Compound	System	Method	Remark	Gallium-71 quadrupolar coupling C_Q [MHz]
amorphous form of InGaZnO₄	Ga atom (bonded to 4 O; 2.36 Å from the defect) at an O vacancy (charge +2; the missing O was bonded to 3 In and 1 Ga; nearest metals In at 2.2 Å, Ga at 2.4 Å, In at 2.4 Å, In at 2.6 Å and Ga at 3.4 Å)	HSE06 on r2SCAN geometries	such values missed their lab check; a learned potential made the glass	-22.5